ordered Hf0.25Zr1.75S (space group P-3m1), middle dopant–dopant configuration by r²SCAN -> density of states within about 0.4 eV of the Fermi energy 0.467 states/eV per atom, pairwise interaction energy ΔE_int (positive = repulsive) -0.004 eV
ordered Sr0.5Ca0.5CuO2 (space group I4/mmm) by r²SCAN -> compression modulus 128 GPa
La4YSn3 (space group I4/mcm) by MACE-MPA-0 (machine-learned potential) -> elastic stiffness constant C44 18.51 GPa, ν (Hill average) 0.262, longitudinal wave speed cL in a polycrystal 3.426 km s⁻¹, aggregate shear-wave velocity VS 1.946 km s⁻¹, ΘD (elastic) 204.2 K
W2TiSi2C5 (space group R3m), substitutional In on the Si site (site 2 of 2), 1 out of 8 by r2SCAN+SOC -> density of states within about 0.4 eV of the Fermi energy 0.342 states/eV per atom
Nb3Se2 (space group Fmmm) by r2SCAN+D3(BJ) -> volume 19.2 Å³/atom
BaBi2S6 (space group C2/m) by SG4 -> calculated Eg 0.34 eV
Sc2S (space group P4/nmm), neutral Sc vacancy (5-fold site), 24-atom cell by HISS -> density of states within about 0.4 eV of the Fermi energy 0.473 states/eV per atom
RuRhCoNi2 (space group Cm) by WC -> density of states within about 0.4 eV of the Fermi energy 1.580 states/eV per atom, spin polarisation near the Fermi level -12.74 %, max. atomic spin moment ms 1.280 μB
Ga2AlSb3(100) surface (space group Cmc2_1), 6.5 Å thick film by GGA-PBEsol -> surface energy 0.51 J m-2
Co3Pd2 (space group P-6m2), substitutional Ir on the Co site (site 2 of 4), 5.56% Ir substitution by r²SCAN -> density of states within about 0.4 eV of the Fermi energy 0.905 states/eV per atom, spin polarisation near the Fermi level -61.71 %, total magnetic moment per cell 37.91 μB, max. atomic spin moment ms 2.291 μB
IrCoGa2 (space group P4/mmm), substitutional Cu on the Co site, 1 out of 8 by r²SCAN (remark: doubtful) -> total magnetic moment per cell 5.848 μB
K2HgCl4(010) surface (space group C2/m), 6.2 Å thick film by HSE -> ionization energy 6.34 eV